Compound; Symmetry; System; Method; Result
wurtzite AlN; P63mc; Sb on N's site, charge -1, spin 1/2, about Cs symmetry; HSE06; "net unpaired spin on all aluminum atoms combined 0.64 electrons; net unpaired spin on all nitrogen atoms combined 0.36 electrons; net unpaired spin on all antimony atoms combined 0.00 electrons"
theta-Al2O3; C2/m; Ga on Al's site next to Mg on Al's site, charge +1, spin 1, on the Al site with 4 O at a mean 1.77 Å and the Al site with 6 O at a mean 1.93 Å, about C1 symmetry; r2SCAN on HSE06 geometries; "net unpaired spin on all aluminum atoms combined -0.04 electrons; net unpaired spin on all gallium atoms combined 0.00 electrons; net unpaired spin on all magnesium atoms combined -0.01 electrons; net unpaired spin on all oxygen atoms combined 2.05 electrons"